DFT-HSE06 predicts that Sn on the As site in In6AsSb5 (space group C2) (1 out of 4) has a theoretical largest spacing between adjacent energy levels near the Fermi level of 0.234 eV and a theoretical HOMO-LUMO energy gap ΔEHL of 0.000 eV.

DFT-HSE06 gives a (10-10) slab of Mg4Ca3 (space group P6_3/m) (8.1 Å slab) (remark: doubtful: it includes the strain energy of another functional's geometry) a surface formation energy of 0.57 J m-2.

PET-OMat-S (machine-learned potential) gives Ir on the Rh site in RhAgCaH6 (space group F-43m) (1 out of 4) a substitution energy E_sub of -0.43 eV.

rev-vdW-DF2 predicts that Cr2ScTe4 (space group C2/m) has a net spin moment of 0.95 μB per atom.

DFT-r2SCAN gives a (010) slab of Ba4SbBr5 (space group C2/m) (9.8 Å slab) a theoretical band gap of 1.51 eV.

DFT-HSE06 predicts that a (100) slab of Sc5PSe4 (space group I4/m) (8.5 Å slab) has a work function φ of 2.76 eV.

DFT-r2SCAN gives SnSi3C (space group Imm2) a V/N of 18.4 A^3/atom.

DFT-HSE06 predicts that a (111) slab of In2Y6C (space group Fm-3m) (16.8 Å slab) (remark: doubtful: it includes the strain energy of another functional's geometry) has a surface formation energy of 1.00 J m-2.

GAM gives Co6Fe2Sc3Zr5 (space group C2) (remark: doubtful: it includes the strain energy of another functional's geometry) a formation energy of -0.08 eV atom⁻¹.

r²SCAN+D3(BJ)-ATM gives a (101) slab of Sc2MgGe2 (space group P4/mbm) (12.0 Å slab) a DOS within ~0.2 eV of EF of 0.416 states/eV per atom.

EAM (force field) predicts that Co6PdPt5 (space group Immm) has an incompressibility of 233 GPa.

MACE-MPA-0 (machine-learned potential) predicts that the (101) surface of BaRuP (space group P4/nmm) (3.7 Å film) has a surface formation energy of 0.72 J m-2.

DFT-r2SCAN gives SnTaSSe3 (space group P3m1) a DOS within ~0.4 eV of EF of 0.315 states/eV per atom.

DFT-r2SCAN gives a (110) slab of RhCaN (space group P4/mmm) (10.1 Å slab) a surface formation energy of 0.84 J m-2.

DFT-HSE06 predicts that a (100) slab of Sr5Se4Te (space group I4/m) (9.9 Å slab) has a theoretical minimum direct band gap of 3.208 eV.

PET-OMat-S (machine-learned potential) predicts that CaCu4Sb2 (space group P42/mnm) has a formation energy of -0.22 eV atom⁻¹.

MACE-MPA-0 (machine-learned potential) predicts that a (100) slab of NiCoRu (space group C2/m) (20.9 Å slab) has a surface formation energy of 2.49 J m-2.

MS-PBEl predicts that InCo2Hf2 (space group P4/mbm) has a DOS within ~0.2 eV of EF of 0.803 states/eV per atom.

DFT-PBEsol gives a neutral Al monovacancy (site 1 of 4) in Al2InP3 (space group P3m1) (48-site supercell) (remark: doubtful: the moment doesn't fit the electron count, so bands are partly filled on this k-mesh) a net spin magnetisation per cell of 1.21 Bohr magnetons and a largest atomic spin magnetic moment of 0.315 Bohr magnetons.

PET-MAD-S 1.6+D3(BJ) (machine-learned potential) gives a 2D form of RhBr3 (rhodium tribromide) (space group C2/m) (thickness of 4 layers) a cleavage energy Ecl of 0.28 J m-2.

DFT-r2SCAN predicts that a (110) slab of Al4CuNi5 (space group P4/mmm) (6.1 Å slab) has a work function φ of 4.83 eV.

PET-OMat-S (machine-learned potential) predicts that MgCd3Zn2Te5S (space group Cm) has an isotropic aggregate VS of 1.738 km s⁻¹ and a Debye temperature ΘD from the average sound velocity of 182.9 K.

vdW-DF-C09 gives a (001) slab of CoCrP (space group Pnma) (6.6 Å slab) a work function φ of 4.30 eV.

DFT-r2SCAN predicts that a (11-20) slab of HgSrO2 (space group R-3m) (11.5 Å slab) has a surface formation energy of 0.57 J m-2.

HSE12 predicts that the (010) surface of Sn5BiSe6 (space group C2/m) (6.2 Å film) has a theoretical band gap of 0.00 eV.

DFT-HSE06 predicts that Zn3HgCd2Te6 (space group P31m) has a harmonic average of the effective mass of holes over crystal directions of 0.246 m_e and an alloy formation enthalpy from the P3m1 parent compounds CdZnTe2 and HgZnTe2 of 0.011 meV/atom.

DFT (LDA) gives a neutral La antisite on the In site in InRhLa (space group P31m) (relative to the pure elements, supercell of 27 atoms) (remark: doubtful: it includes the strain energy of another functional's geometry) a formation energy of 0.07 eV.

rVV10 predicts that a 2D form of Mo3W2S2Se8 (space group Cm) (1L) has an ionisation energy of 5.45 eV.

optPBE-vdW predicts that a (100) slab of In2Ag2AuPd2 (space group C2/m) (13.7 Å slab) has a DOS within ~0.2 eV of EF of 0.355 states/eV per atom.

DFT-PBEsol predicts that a (110) slab of Al3Sc2La (space group P4/mmm) (12.2 Å slab) has a work function φ of 3.48 eV.

r²SCAN+SOC gives a (100) slab of CuNb2Si2 (space group Immm) (3.7 Å slab) a surface formation energy of 2.42 J m-2.

vdW-DF3-opt2 gives Zr2CoGa (space group P21/m) a DOS within ~0.2 eV of EF of 0.826 states/eV per atom.